Calculated properties

Crystal; Space group; System; Method; Remark; Result
(0001) face of hexagonal-phase La2O3 after hydroxylation, with OH at an areal density of 10.0 nm⁻²; -; "N atom (in C4H13N2OTi; bonded to 2 C and Ti; one of 2 alike) of the adsorbed product of the step O-Ti(NMe2)3* + H2O → O-Ti(NMe2)2(OH)* + HNMe2 (earlier: Ti(NMe2)4 binds at O-H and loses NMe2 as HNMe2), adsorption density 0.83 nm⁻²"; r²SCAN+rVV10; "one of several forms of this termination; the surface is metastable, as it has a lower form; the product may have lower forms"; "bond distance R(N–C) 1.44 angstrom; bond distance R(N–Ti) 1.97 angstrom; Δz above the uppermost heavy atom of the adsorbate-free surface 2.6 angstrom"
amorphous-phase Ga2O3; -; "O atom (bonded to 3 Ga; 2.84 Å from the defect) at an O vacancy (charge +2; the missing O was bonded to 4 Ga; nearest metals Ga at 2.0 Å, Ga at 2.1 Å, Ga at 2.5 Å, Ga at 2.7 Å and Ga at 3.1 Å)"; r²SCAN; "such values missed their lab check; a learned potential made the glass"; "C_Q(¹⁷O) 4.25 MHz; asymmetry parameter of the nuclear quadrupole interaction 0.29"
Mg-Zr co-doped wurtzite Al0.75Sc0.25N with 2.08% Mg and 2.08% Zr on the cation sites; -; stress-free, one Al34Sc12ZrMgN48 SQS, most favourable unconstrained ferroelectric reversal path identified in a cell of 48 f.u.; HSE06 on r²SCAN+rVV10 geometries; -; calculated VBM–CBM gap (at the transition state) 4.01 eV
In on Ti's site in amorphous Ti38B25N37; -; mean over sites; PBEsol on r²SCAN geometries; "not checked against measurements; a learned potential made the glass"; site-substitution energy against elemental bulk In and Ti 4.40 eV
dissociation of adsorbed HCOOH into adsorbed COOH and H on CO-precovered Mo(321) (9.0 CO per nm²); -; 1.11 nm² surface supercell; optB88-vdW//rev-vdW-DF2; "the same calculation in rev-vdW-DF2 missed its lab check on clean surfaces' barriers; the layer has a lower arrangement that the search missed; the layer rearranges into a higher form than its reference, and a lower one may exist; the search may have missed a lower arrangement of the layer"; ETS(covered) − ETS(clean), both relative to the gas phase 0.70 eV
amorphous indium-zinc oxide (1:2 In:Zn); -; "O atom (bonded to 1 In and 2 Zn; to 1 In and 3 Zn without the defect; 1.68 Å from the defect) at interstitial H (charge -1; as a hydroxyl; nearest metals Zn at 2.2 Å, Zn at 2.4 Å, Zn at 2.5 Å, In at 2.7 Å and In at 2.7 Å)"; HSE06 on r²SCAN geometries; "such values missed their lab check; a learned potential made the glass; metals trap two of the electrons, and in HSE06 such forms are almost never as stable as charge +1; includes a lasting rearrangement of the glass"; C_Q(¹⁷O) 3.39 MHz
monoclinic ZrO2; P2_1/c; C incorporated on the O sublattice complexed with N incorporated on the O sublattice, charge 0, spin 1/2, on the O site with 4 Zr at a mean 2.21 Å and the O site with 3 Zr at a mean 2.09 Å, about C1 symmetry, nucleus: O with 4 Zr at 2.12 to 2.28 Å, 3.4 Å from the atom with the most spin; r²SCAN on HSE06 geometries; this charge is never the stable one; "nuclear quadrupole coupling constant of ¹⁷O -0.99 MHz; site spin magnetisation (Voronoi-cell integration) 0.017 electrons"
amorphous indium-gallium oxide (2:1 In:Ga); -; "O atom (of a hydroxyl; neighbours Ga at 1.86 Å (which has 5 O), Ga at 1.96 Å (6 O); H at 1.014 Å; 1.01 Å from the defect) at an O vacancy holding two H (charge +2; as one H on metal and a hydroxyl; the missing O was bonded to 1 In and 2 Ga; nearest metals Ga at 1.8 Å, Ga at 2.0 Å, In at 2.6 Å, In at 3.3 Å and In at 3.3 Å)"; r²SCAN; "such values missed their lab check; a learned potential made the glass; includes a lasting rearrangement of the glass"; "C_Q(¹⁷O) 5.49 MHz; asymmetry parameter of the nuclear quadrupole interaction 0.54"
rhombohedral AlLaO3; -; Ag at an interstitial site; HSE06; the guest may have taken a host atom's site; dNN(Ag–O) at q = -1 2.26 angstrom
bare GaN(10-10); -; "etch step *Ga + *NH2 + HBr(g) → *Ga-Br + NH3(g) (HBr turning NH2 into NH3; once the site has reacted with 2 HBr), 0.99 nm² cell"; HSE06-D3(BJ)//r²SCAN+rVV10; -; "calculated band gap of the thin slab before the reaction step, including surface states 2.95 eV; E_HOMO − E_vac of the slab before reaction -7.12 eV; slab conduction band minimum (CBM) including surface states, relative to vacuum, before reaction -4.17 eV; calculated electronic gap of the thin product slab (surface states included, no gas-phase products present) 2.78 eV; highest occupied eigenvalue of the reacted slab, referenced to the vacuum level, with no gas-phase products present -7.03 eV; lowest unoccupied energy level of the slab relative to vacuum after the reaction step and removal of any gaseous product -4.25 eV"
zincblende GaAs; F-43m; Te incorporated on the As sublattice complexed with a vacant Ga site, charge 0, spin 1, about C3v symmetry, nucleus: As with 4 Ga at 2.45 to 2.47 Å, 4.11 Å from the atom with the most spin, mean of 3 alike; HSE06; "the ground state is unsure; probably depends on the cell's size; the isotropic part lacks core polarization; in a test radical the isotropic part was over 25% off the all-electron value"; "⁷⁵As isotropic hyperfine coupling constant a_iso 4.08 MHz; ⁷⁵As dipolar hyperfine coupling A_dip (A∥ = A_iso + 2A_dip) 6.21 MHz"
fourth transition state in the aqueous cleavage of the Ge-O bond of Ge(GeH3)(OH)2-OGeH3 (a cluster model of germanium's native oxide) by HF; -; "3 further explicit waters, etchant at 1 mol/L, associative path; at this point: Ge-O breaks"; B3LYP-D4/C-PCM; -; "Ge–O distance to the leaving group 2.634 angstrom; absolute value of the imaginary frequency 128 1/cm"